{"formula": "β-Si3N4(0001) with 6.0 Cl and 6.0 NH per nm²", "case": "reaction N-H* + HfCl4 → N-HfCl3* + HCl, 1.50 nm² cell", "xc": "HSE06-D3(BJ)//r²SCAN+rVV10", "remark": "r2SCAN+rVV10 missed its lab check on barriers; a lower path may exist", "activation barrier from the adsorbed state [eV]": 3.60, "transition-state energy relative to the separated reactants [eV]": 3.14}
{"formula": "amorphous WO3 slab with a surface OH density of 4.1 per nm², modeling the native oxide on tungsten", "case": "reaction C4H10O3P* + H2 → BuPO3H2 + H* at a full inhibitor layer of butylphosphonic acid (bound by BuPO3H2 + OH* → PC4H10O3* + H2O; 1.4 per nm²), surface cell area 1.46 nm², p = 10 Pa", "xc": "transition-state theory on optB88-vdW//r²SCAN+rVV10", "remark": "r2SCAN+rVV10 missed its lab check on layers' densities and losses; one patch of a glass that a learned potential made; other bonds change too", "Arrhenius desorption energy E_des of the gaseous product, T = 250 °C [eV]": 1.16, "log10 of the desorption rate constant of the gaseous product in s⁻¹ at 250 °C": 9.4}
{"formula": "bare Ru(0001) slab", "case": "reaction Ru(tmm)(CO)3 → Ru(tmm)(CO)2* + CO* (Ru(tmm)(CO)3 = tricarbonyl(trimethylenemethane)ruthenium) at a full inhibitor layer of 1,2-ethanedithiol (bound by ethanedithiol → C2H5S2* + ½ H2; 3.2 per nm²), less one molecule per cell,, surface cell area 1.57 nm², p = 10 Pa", "xc": "transition-state theory on r²SCAN+rVV10", "remark": "not checked against measurements; an unconfirmed saddle; other bonds change too; the product can fall back, so it assumes a further step that takes 1 s; with estimated vibrations", "log10 of the site-normalized net reaction rate in s⁻¹ at 150 °C, with competing channels neglected": -5.8, "log10 of the site-normalized net reaction rate in s⁻¹ at 250 °C, with competing channels neglected": -4.7, "log10 of the site-normalized net reaction rate in s⁻¹ at 350 °C, with competing channels neglected": -3.9}
{"formula": "bare Pt(111) slab", "case": "reaction C6H15O3Si* + H2O → Si(nPr)(OMe)3 + OH* at a full inhibitor layer of trimethoxy(propyl)silane (bound by Si(nPr)(OMe)3 → SiC6H15O3* + ½ H2; 1.8 per nm²), surface cell area 1.67 nm², p = 10 Pa", "xc": "transition-state theory on rev-vdW-DF2//r²SCAN+rVV10", "remark": "r2SCAN+rVV10 missed its lab check on layers' densities and losses; the loss may only thin the layer", "log10 of the site-normalized net reaction rate in s⁻¹ at 150 °C, with competing channels neglected": -11.6, "log10 of the site-normalized net reaction rate in s⁻¹ at 250 °C, with competing channels neglected": -9.2, "log10 of the site-normalized net reaction rate in s⁻¹ at 350 °C, with competing channels neglected": -7.5, "log10 of the site-normalized net reaction rate in s⁻¹ at 450 °C, with competing channels neglected": -6.3}
{"formula": "hydroxyl-covered hexagonal La2O3(0001) (OH coverage 10.0 nm⁻²)", "case": "reaction [C4H9S]* + MoO2Cl2 → Cl* + [C4H9S]MoO2Cl at a full inhibitor layer of butanethiol (bound by BuSH + OH* → C4H9S* + H2O; 5.8 per nm²), supercell area of 1.20 nm²", "xc": "rev-vdW-DF2//r²SCAN+rVV10", "remark": "not checked against measurements; in the adsorbed product the ligand only bridges to the surface; other bonds change too; the slab has a lower form; the surface has many forms, and lower ones may exist", "adsorbed-product state energy with respect to the isolated reactants [eV]": 0.90}
{"formula": "clean (100) surface of TiN", "case": "dicarbonyl(cyclopentadienyl)(ethyl)ruthenium adsorbed on a full inhibitor layer of acetic acid (bound by AcOH → C2H3O2* + ½ H2; 5.6 per nm²), less one molecule per cell,, supercell area of 1.78 nm²", "xc": "transition-state theory on r²SCAN+rVV10", "remark": "not checked against measurements; with estimated vibrations", "activation energy for molecular desorption from the Arrhenius equation at 250 °C [eV]": 1.13, "log10 of the pre-exponential factor for molecular desorption in s⁻¹ at 250 °C": 17.9, "log10 of the rate coefficient for molecular desorption in s⁻¹ at 150 °C": 4.5, "log10 of the rate coefficient for molecular desorption in s⁻¹ at 250 °C": 7.1, "log10 of the rate coefficient for molecular desorption in s⁻¹ at 350 °C": 8.8}
{"formula": "bare Cu(111) slab", "case": "tricarbonyl(1,3-cyclohexadiene)ruthenium adsorbed on a full inhibitor layer of aniline (bound by aniline → C6H6N* + ½ H2; 5.4 per nm²), supercell area of 1.48 nm²", "xc": "optB88-vdW//r²SCAN+rVV10", "remark": "not checked against measurements", "adsorption energy for molecular (undissociated) adsorption, negative if favorable [eV]": -0.58}
{"formula": "unpassivated (111)-oriented CoSi2 with a terminal Si-Co-Si trilayer", "case": "reaction Hf(NMe2)4 → C8H23HfN4* + H* (by C-H scission; Hf(NMe2)4 = tetrakis(dimethylamido)hafnium) at a full inhibitor layer of aniline (bound by aniline → C6H6N* + H*; 3.6 per nm²), supercell area of 1.10 nm²", "xc": "optB88-vdW//r²SCAN+rVV10", "remark": "not checked against measurements; from a constrained structure, not a true saddle", "transition-state energy relative to the separated reactants [eV]": 3.06, "activation barrier from the adsorbed state [eV]": 4.06, "increase in TS energy caused by the inhibitor, relative to the uninhibited surface, each at its best site [eV]": 4.84}